First-principles data

HSE06-D3(BJ)//r2SCAN+rVV10 run on α-cristobalite SiO2(101) with single silanols (one OH per surface Si) at 4.9 per nm², reaction Hf-O-H* + Ti(OMe)4 → Hf-O-Ti(OMe)3* + MeOH (next cycle's ligand exchange; following O-H* + HfCl4 → O-HfCl3* + HCl and then O-HfCl3* + H2O → O-HfCl2(OH)* + HCl and then O-HfCl2(OH)* + H2O → O-HfCl(OH)2* + HCl and then O-HfCl(OH)2* + H2O → O-Hf(OH)3* + HCl; the grafted Hf is bonded to one O and one OH of the surface), 1.63 nm² slab cell (remark: not checked against measurements) finished: adsorption energy before reaction (negative if bound) = -2.00 eV, reaction energy (from the separated reactants to the separated products) = -0.90 eV, reaction energy (from the separated reactants to the adsorbed products, before desorption) = -1.91 eV, desorption energy of the gaseous product = 1.01 eV